Li2PtH6 (#225), (111) surface plane, d_slab = 15.3 Å / hybrid DFT (HSE06) / distance between the film's outermost nuclei: 13.53 Å / shortest distance between two atoms: 1.623 Å
MgSiO3 post-perovskite (#63), rhodium on the magnesium site, 1 out of 12 / hybrid DFT (HSE06) / theoretical widest gap near the Fermi level: 3.005 eV / theoretical gap between filled and empty levels: 3.005 eV / net spin moment of the cell: 1 μB / largest spin moment on one atom: 0.705 μB [experiment: undoped MgSiO3 (enstatite, Pbca): band gap 8.8 eV (300 K, normal-incidence specular reflectance)]
SrPSe3 (P21/c) / DFT (PBEsol) / energy of formation: -0.97 eV per atom
Mn2FePdCoNi (#107) / DFT (PBEsol) / energy of formation: 0.04 eV per atom
Sr2AuBi (P4/mmm) / DFT (r2SCAN) / density of states within about 0.4 eV of the Fermi level: 0.292 states/eV per atom
LiRaFeF6 (P312) / hybrid DFT (HSE06) / volume: 15.6 Å³ per atom
ordered ZrTa0.5Nb0.5N2 (#156), neutral boron interstitial defect, supercell size: 32 atoms / DFT (PBEsol) / density of states within about 0.4 eV of the Fermi level: 0.307 states/eV per atom
MgCo4Ga3 (#166) / DFT (r2SCAN) (remark: without LO-TO splitting) / top optical phonon: 366 cm⁻¹
Cu2ZnSnSe4 (#121), hafnium on the tin site, 1 out of 5 / r²SCAN+D3(BJ) / substitution energy: -2.17 eV
YPt5Al2 (I4/mmm), (100) surface, 6.1 Å film / DFT (PBEsol) / surface energy: 1.92 J/m²
NbCo2Ni (R-3m) / vdW-DF2 / density of states within about 0.4 eV of the Fermi level: 0.806 states/eV per atom / spin polarisation near the Fermi level: -9.06 % / largest spin moment on one atom: 0.194 μB
ScPd7As2 (I4/mmm), neutral As vacancy, 30-atom cell, from the pure elements / PET-MAD-S 1.6 (machine-learned potential) / defect formation energy: 1.91 eV